orthorhombic IrMoO$_{5}$(0 1 0) slab (Amm2), 9.8-Å-thick slab
functional: r2SCAN
work function: 5.34 eV

cubic ScN(1 1 0) slab, 7.9-Å-thick slab
functional: PET-OMAD-S (machine-learned potential)
surface energy: 3.01 J/m²

rhombohedral Hf$_{4}$CN$_{3}$ (R-3m), V$_{Hf}$[0] (next to 3 C and 3 N), supercell size: 32 atoms
functional: optB88-vdW
density of states within about 0.4 eV of the Fermi level: 0.238 states/eV per atom

ilmenite-type CdSnO$_{3}$
functional: PBEsol
remark: doubtful
mean electronic relative permittivity: 4.997
long-wavelength refractive index (mean over directions): 2.236

trigonal NbSiC$_{2}$ (P3m1), Y$_{Nb}$ (site 2 of 3), 1 out of 9
functional: PBEsol
density of states within about 0.4 eV of the Fermi level: 0.301 states/eV per atom

cubic CaF$_{2}$, H$_{i}$[0], supercell of 24 atoms, under calcium-rich conditions
functional: SevenNet-0+D3(BJ) (machine-learned potential)
formation energy: 2.34 eV

Ba2HF3 (R3m), (11-20) surface, 4.4 Å film
functional: PBE0@PBE
calculated smallest direct gap: 5.072 eV

Sn$_{2}$SeS$_{3}$, S$_{Se}$[0] in a sheet, relative to the pure elements, supercell of 36 atoms
functional: r2SCAN
remark: doubtful: it includes the strain energy of another functional's geometry
formation energy: -0.12 eV

Ruddlesden-Popper Sr$_{2}$MnO$_{4}$(0 0 1) slab, 12.5-Å-thick slab
functional: PBE
remark: not the ground state
calculated band gap: 0.00 eV

orthorhombic K$_{2}$AgBi (Cmcm), V$_{Ag}$[0], supercell size: 32 atoms
functional: PBE
mean outward shift of the defect site's first shell of neighbours: 0.023 Å
largest shift of a host atom: 0.171 Å

rhombohedral Li$_{6}$TeO$_{6}$(10-11) slab (R-3), 15.0-Å-thick slab
functional: HSE06@PBE
calculated band gap: 4.36 eV

monoclinic SnGeSi$_{2}$C$_{4}$ (Pm), V$_{C}$[0] (next to 1 Ge, 1 Si and 2 Sn), relative to the pure elements, supercell of 32 atoms
functional: PBE
remark: doubtful: it includes the strain energy of another functional's geometry
formation energy: 0.79 eV